Calculated properties

Formula & Space group & Theory & Result \\
\hline
Y$_2$InN & No. 194 & r2SCAN & unscreened Drude plasma frequency ħω_p 4.01 eV; smallest principal value of unscreened ħω_p 2.02 eV; lowest volume plasmon energy E$_p$ 12.35 eV; total solar absorptance of an opaque surface 49 %; luminous transmittance of a 10 nm thick film 35 %; hyperbolic spectral bandwidth Δ(ħω) 0.00 eV \\
Ti$_8$Au$_2$C$_3$N$_3$ & No. 164 & r2SCAN & unscreened Drude plasma frequency ħω_p 2.25 eV; smallest principal value of unscreened ħω_p 1.40 eV; lowest volume plasmon energy E$_p$ 12.17 eV; plasmonic quality factor −ε$_1$/ε$_2$ at 633 nm 0.05; total solar absorptance of an opaque surface 40 %; luminous transmittance of a 10 nm thick film 29 % \\
TaMo$_6$ & No. 148 & r2SCAN & unscreened Drude plasma frequency ħω_p 7.36 eV; smallest principal value of unscreened ħω_p 7.30 eV; lowest volume plasmon energy E$_p$ 11.11 eV; plasmonic quality factor −ε$_1$/ε$_2$ at 633 nm 0.05; total solar absorptance of an opaque surface 34 %; luminous transmittance of a 10 nm thick film 15 % \\
Nb$_{14}$WGa & No. 123 & r2SCAN & unscreened Drude plasma frequency ħω_p 5.50 eV; lowest volume plasmon energy E$_p$ 11.74 eV; plasmonic quality factor −ε$_1$/ε$_2$ at 633 nm 0.48; total solar absorptance of an opaque surface 32 %; luminous transmittance of a 10 nm thick film 21 %; hyperbolic spectral bandwidth Δ(ħω) 0.00 eV \\
La2Ir3Pd2B4 & Fmmm & r2SCAN & unscreened Drude plasma frequency ħω_p 3.13 eV; smallest principal value of unscreened ħω_p 2.55 eV; lowest volume plasmon energy E$_p$ 13.12 eV; total solar absorptance of an opaque surface 50 %; luminous transmittance of a 10 nm thick film 34 %; hyperbolic spectral bandwidth Δ(ħω) 0.00 eV \\
Mg5HfRh6 & Cmmm & r2SCAN & unscreened Drude plasma frequency ħω_p 5.44 eV; smallest principal value of unscreened ħω_p 5.23 eV; lowest volume plasmon energy E$_p$ 14.93 eV; plasmonic quality factor −ε$_1$/ε$_2$ at 633 nm 0.21; total solar absorptance of an opaque surface 37 %; luminous transmittance of a 10 nm thick film 29 % \\
CaMgZn10 & Pmmm & r2SCAN & unscreened Drude plasma frequency ħω_p 5.94 eV; smallest principal value of unscreened ħω_p 5.41 eV; lowest volume plasmon energy E$_p$ 11.71 eV; plasmonic quality factor −ε$_1$/ε$_2$ at 633 nm 0.38; total solar absorptance of an opaque surface 27 %; luminous transmittance of a 10 nm thick film 16 % \\
Cu$_5$Al$_3$ & No. 65 & r2SCAN & unscreened Drude plasma frequency ħω_p 7.37 eV; smallest principal value of unscreened ħω_p 6.68 eV; lowest volume plasmon energy E$_p$ 16.23 eV; total solar absorptance of an opaque surface 32 %; luminous transmittance of a 10 nm thick film 17 %; hyperbolic spectral bandwidth Δ(ħω) 0.00 eV \\
Cu3Ag5 & P4mm & r2SCAN & unscreened Drude plasma frequency ħω_p 8.54 eV; smallest principal value of unscreened ħω_p 8.11 eV; plasmonic quality factor −ε$_1$/ε$_2$ at 633 nm 4.6; total solar absorptance of an opaque surface 14 %; luminous transmittance of a 10 nm thick film 52 %; hyperbolic spectral bandwidth Δ(ħω) 0.00 eV \\
Mo$_2$Fe$_3$Si & No. 194 & r2SCAN & unscreened Drude plasma frequency ħω_p 3.32 eV; smallest principal value of unscreened ħω_p 2.93 eV; lowest volume plasmon energy E$_p$ 21.63 eV; plasmonic quality factor −ε$_1$/ε$_2$ at 633 nm 0.00; total solar absorptance of an opaque surface 39 %; luminous transmittance of a 10 nm thick film 17 % \\
Y$_4$Mg$_3$Ru$_2$ & No. 10 & r2SCAN & unscreened Drude plasma frequency ħω_p 2.77 eV; smallest principal value of unscreened ħω_p 2.51 eV; lowest volume plasmon energy E$_p$ 11.10 eV; plasmonic quality factor −ε$_1$/ε$_2$ at 633 nm 0.21; total solar absorptance of an opaque surface 41 %; luminous transmittance of a 10 nm thick film 29 % \\
Tb$_2$Ti$_3$Si$_4$ & No. 92 & r2SCAN & unscreened Drude plasma frequency ħω_p 1.71 eV; smallest principal value of unscreened ħω_p 1.31 eV; lowest volume plasmon energy E$_p$ 16.96 eV; total solar absorptance of an opaque surface 50 %; luminous transmittance of a 10 nm thick film 27 %; hyperbolic spectral bandwidth Δ(ħω) 0.00 eV \\
Zr$_6$GeAs$_3$P$_2$ & No. 12 & r2SCAN & unscreened Drude plasma frequency ħω_p 3.47 eV; smallest principal value of unscreened ħω_p 2.59 eV; lowest volume plasmon energy E$_p$ 18.45 eV; total solar absorptance of an opaque surface 47 %; luminous transmittance of a 10 nm thick film 30 %; hyperbolic spectral bandwidth Δ(ħω) 0.00 eV \\
ZrPtIn & No. 190 & r2SCAN & unscreened Drude plasma frequency ħω_p 1.50 eV; smallest principal value of unscreened ħω_p 0.98 eV; lowest volume plasmon energy E$_p$ 13.48 eV; total solar absorptance of an opaque surface 46 %; luminous transmittance of a 10 nm thick film 17 %; hyperbolic spectral bandwidth Δ(ħω) 0.00 eV \\
Ba$_2$CaPt$_4$In$_3$ & No. 115 & r2SCAN & unscreened Drude plasma frequency ħω_p 3.80 eV; smallest principal value of unscreened ħω_p 3.26 eV; lowest volume plasmon energy E$_p$ 10.21 eV; plasmonic quality factor −ε$_1$/ε$_2$ at 633 nm 0.44; total solar absorptance of an opaque surface 42 %; luminous transmittance of a 10 nm thick film 42 % \\
LaPt4In & F-43m & r2SCAN & unscreened Drude plasma frequency ħω_p 3.19 eV; lowest volume plasmon energy E$_p$ 12.43 eV; total solar absorptance of an opaque surface 43 %; luminous transmittance of a 10 nm thick film 15 %; mean interband ε″ (800–2500 nm) 37 \\
CuAu$_4$ZnAl$_2$ & No. 166 & r2SCAN & unscreened Drude plasma frequency ħω_p 8.80 eV; smallest principal value of unscreened ħω_p 8.69 eV; lowest volume plasmon energy E$_p$ 15.64 eV; plasmonic quality factor −ε$_1$/ε$_2$ at 633 nm 0.56; total solar absorptance of an opaque surface 23 %; luminous transmittance of a 10 nm thick film 21 % \\
TaNbMoRh & No. 99 & r2SCAN & unscreened Drude plasma frequency ħω_p 5.04 eV; smallest principal value of unscreened ħω_p 4.96 eV; lowest volume plasmon energy E$_p$ 14.94 eV; total solar absorptance of an opaque surface 37 %; luminous transmittance of a 10 nm thick film 12 %; hyperbolic spectral bandwidth Δ(ħω) 0.00 eV \\
LaCuSn$_3$ & No. 65 & r2SCAN & unscreened Drude plasma frequency ħω_p 3.20 eV; smallest principal value of unscreened ħω_p 2.05 eV; lowest volume plasmon energy E$_p$ 12.86 eV; plasmonic quality factor −ε$_1$/ε$_2$ at 633 nm 0.00; total solar absorptance of an opaque surface 38 %; luminous transmittance of a 10 nm thick film 22 % \\
Mg4Zr & I4/mmm & r2SCAN & unscreened Drude plasma frequency ħω_p 4.77 eV; smallest principal value of unscreened ħω_p 3.30 eV; lowest volume plasmon energy E$_p$ 12.42 eV; plasmonic quality factor −ε$_1$/ε$_2$ at 633 nm 0.22; total solar absorptance of an opaque surface 28 %; luminous transmittance of a 10 nm thick film 13 % \\
Nb4C3 & R3m & r2SCAN & unscreened Drude plasma frequency ħω_p 2.55 eV; smallest principal value of unscreened ħω_p 2.22 eV; lowest volume plasmon energy E$_p$ 22.87 eV; total solar absorptance of an opaque surface 43 %; luminous transmittance of a 10 nm thick film 22 %; hyperbolic spectral bandwidth Δ(ħω) 0.00 eV \\
Zr$_6$Co$_{23}$ & No. 225 & r2SCAN & unscreened Drude plasma frequency ħω_p 2.14 eV; lowest volume plasmon energy E$_p$ 9.52 eV; plasmonic quality factor −ε$_1$/ε$_2$ at 633 nm 0.09; total solar absorptance of an opaque surface 36 %; luminous transmittance of a 10 nm thick film 16 %; mean interband ε″ (800–2500 nm) 60 \\
Ba3Au2Zn4 & C2/m & r2SCAN & unscreened Drude plasma frequency ħω_p 4.29 eV; smallest principal value of unscreened ħω_p 3.77 eV; lowest volume plasmon energy E$_p$ 7.49 eV; plasmonic quality factor −ε$_1$/ε$_2$ at 633 nm 0.90; total solar absorptance of an opaque surface 33 %; luminous transmittance of a 10 nm thick film 43 % \\
Nb$_2$MoSb & No. 40 & r2SCAN & unscreened Drude plasma frequency ħω_p 4.08 eV; smallest principal value of unscreened ħω_p 3.96 eV; lowest volume plasmon energy E$_p$ 20.73 eV; total solar absorptance of an opaque surface 39 %; luminous transmittance of a 10 nm thick film 12 %; hyperbolic spectral bandwidth Δ(ħω) 0.00 eV \\